Computed values

Compound  Functional  Remark  Site-to-site jump frequency per path along the second-easiest direction at 25 °C [s⁻¹]  Site-to-site jump frequency per path along the second-easiest direction at 100 °C [s⁻¹]  Site-to-site jump frequency per path along the second-easiest direction at 250 °C [s⁻¹]  Site-to-site jump frequency per path along the second-easiest direction at 400 °C [s⁻¹]
a single P adatom on W(211)  transition-state theory on RPBE with PBEsol's prefactor  the same calculation in r2SCAN+rVV10 missed its lab check on barriers  0.00023  0.43  2300  270000